Simulation summary

bare Mo(110) versus amorphous Si3N4 with 4.3 NH2 and 4.3 NH per nm², initial uptake of MoCl5 after the inhibitor 2,2,6,6-tetramethyl-3,5-heptanedione (enol) (100 Pa; a layer with a one-molecule gap in each cell wherever it stays), precursor at 10 Pa by transition-state theory on rev-vdW-DF2//r2SCAN+rVV10 (no better than guessing on published processes) (remark: this method missed its lab check on sticking probabilities; first steps on ideal surfaces, not a film's selectivity; one patch of a glass that a learned potential made; the slab has a lower form; this approach missed its lab check on selectivity; uptake on Mo(110) may be too high; uptake on Si3N4 may be too high) → log10 of the relative uptake rate on Mo(110) versus Si3N4 at 250 °C 0.0, log10 of the relative uptake rate on Mo(110) versus Si3N4 at 400 °C 0.5